MnCo3B2 (Fmm2) / HSE06 / average DOS within approximately ±0.4 eV of the Fermi level: 0.261 states/eV per atom / near-E_F spin polarization: -27.96 % / maximum spin magnetic moment on a single atom: 3.463 μB